MgZnAl4O8 [F-43m], N substituting for O (next to 3 Al and 1 Mg), 12.5% N
functional: PBE+U
net spin moment of the cell: 1 μB
largest spin moment on one atom: 0.524 μB

In4SSe2Te [No. 156], bismuth substituting for tellurium, 1 out of 4
functional: PBEsol+D3(BJ)
remark: doubtful: the moment doesn't fit the electron count, so bands are partly filled on this k-mesh
net spin moment of the cell: 0.672 μB
largest spin moment on one atom: 0.292 μB

Al3As3GaP [No. 160], neutral antisite aluminum on the phosphorus sublattice, 32-atom supercell
functional: DFT-PBEsol
remark: doubtful: the moment doesn't fit the electron count, so bands are partly filled on this k-mesh
net spin moment of the cell: 1.556 μB
largest spin moment on one atom: 0.151 μB

CaF2 [Pnma], neutral F vacancy (3-fold site), 24-atom cell
functional: DFT-PBE
net spin moment of the cell: 1 μB
largest spin moment on one atom: 0.305 μB

InN3ScY [No. 164], carbon substituting for nitrogen (next to 6 In), 5.56% C doping
functional: r2SCAN+rVV10
net spin moment of the cell: 1 μB
largest spin moment on one atom: 0.242 μB

Al2InO6Sc [No. 146], neutral vacant aluminum site (site 1 of 2), 40-atom supercell
functional: DFT-PBEsol
net spin moment of the cell: 3 μB
largest spin moment on one atom: 0.292 μB

TiSi3O8 [C2/m], neutral H interstitial, 36-atom cell
functional: DFT-r2SCAN
net spin moment of the cell: 1 μB
largest spin moment on one atom: 0.380 μB

NaPSn [No. 186], neutral phosphorus self-interstitial, 24-atom supercell
functional: DFT-HSE06
remark: doubtful
net spin moment of the cell: 0.500 μB
largest spin moment on one atom: 0.071 μB

CoNiO6Ti2 [No. 146], neutral antisite cobalt on the titanium sublattice (site 1 of 2), 40-atom supercell
functional: r2SCAN+rVV10
remark: not the ground state
net spin moment of the cell: 21 μB
largest spin moment on one atom: 2.619 μB

Cd4SSeTe2 [No. 160], antimony substituting for tellurium (site 2 of 2), 1 out of 8
functional: DFT-PBEsol
remark: doubtful: the moment doesn't fit the electron count, so bands are partly filled on this k-mesh
net spin moment of the cell: 0.630 μB
largest spin moment on one atom: 0.121 μB

MgS3SeZn3 [No. 160], gallium substituting for zinc (next to 4 S), 1 out of 12
functional: DFT-PBEsol
remark: doubtful: the moment doesn't fit the electron count, so bands are partly filled on this k-mesh
net spin moment of the cell: 0.636 μB
largest spin moment on one atom: 0.177 μB

ordered InSb0.75As0.25 [No. 215], neutral antisite arsenic on the indium sublattice, 32-atom supercell
functional: DFT-PBEsol
remark: doubtful
net spin moment of the cell: 0.225 μB
largest spin moment on one atom: 0.023 μB

Cu2KSe4V [No. 40], cobalt substituting for copper (site 2 of 2), 12.5% Co doping
functional: DFT-PBE
net spin moment of the cell: 1.999 μB
largest spin moment on one atom: 1.629 μB

ilmenite-type manganese metastannate, chromium substituting for tin, 1 out of 8
functional: DFT-r2SCAN
net spin moment of the cell: 2 μB
largest spin moment on one atom: 4.157 μB

NiCO3 [R-3c], Cu substituting for Ni, 1 in 8
functional: DFT-PBEsol
net spin moment of the cell: 1 μB
largest spin moment on one atom: 1.516 μB

ordered Sn0.1875Si0.1875Ge0.625 [No. 44], manganese substituting for tin (next to 2 Ge and 2 Si), 1 out of 6
functional: AM05+U
remark: doubtful: the moment doesn't fit the electron count, so bands are partly filled on this k-mesh
net spin moment of the cell: 3.669 μB
largest spin moment on one atom: 4.274 μB